Calculated properties

NiHfGeSi in P4/nmm by MACE-MPA-0 (machine-learned potential) => G_VRH 78.50 GPa, Young's modulus (Voigt–Reuss–Hill average) 194.7 GPa, elastic stiffness constant C11 217.2 GPa, elastic stiffness constant C12 75.80 GPa, elastic stiffness constant C13 95.91 GPa, elastic stiffness constant C33 159.5 GPa
AuFe4Ta in F-43m by r²SCAN (remark: doubtful) => formation enthalpy -0.02 eV per atom
InCuAgY in F-43m by DFT-LDA => formation enthalpy -0.40 eV per atom
Cu2LuO4 in I41/a by N12 (remark: doubtful: it includes the strain energy of another functional's geometry) => formation enthalpy -1.58 eV per atom